[DFT-PBEsol] Sr2Cr3As2O2 (space group I4/mmm), spins alternating (100) planes: volume = 16.1 Å³ per atom
[MS2] B2CS (space group I-42d, tetragonal): calculated band gap = 1.79 eV
[HSE06+D3(BJ)] C6H4S4 (space group P-1, triclinic), under an applied pressure of 2 GPa (remark: doubtful: the cell isn't fully relaxed): calculated smallest direct gap = 2.407 eV
[DFT-HSE06] ScAgTiSe4 (space group Imma, orthorhombic): calculated smallest direct gap = 0.356 eV, hole mass (harmonic mean over directions) = 0.249 m_e
[PET-OMat-S (machine-learned potential)] HfCoSi (space group Pnma, orthorhombic): volume = 14.5 Å³ per atom
[MACE-MPA-0 (machine-learned potential)] LiTaO2 (space group P63/mmc, hexagonal): bulk modulus = 172 GPa
[SevenNet-l3i5 (machine-learned potential)] Fe5Ge3 (space group I4/mcm, tetragonal): volume = 12.7 Å³ per atom
[DFT (LDA)] Ta2Ni3PdAu2 (space group Ibam, orthorhombic), ordered, space group Ibam, 50% unlike pairs: density of states within about 0.4 eV of the Fermi level = 0.743 states/eV per atom